formula	symmetry	method	theoretical free-ion effective moment per f ion at 300 K [μ_B]
Tm-Zn compound Tm2Zn17	R-3m	the free ion's multiplets	7.6
Ho2CuSb4	P42/nmc	the free ion's multiplets	10.5